| Compound | Case | Functional | d$_{min}$(Cl-Ru) [Å] | QTAIM (Bader) atomic charge of the Cl solute [e] | GB expansion along the plane normal, referenced to the clean GB [Å] |
|---|---|---|---|---|---|
| Cl guest atoms at the symmetric (11-24)[1-100] tilt boundary of hcp Ru | replacing Ru, 3.1 solute atoms per nm² | r2SCAN | 2.30 | -0.55 | 0.02 |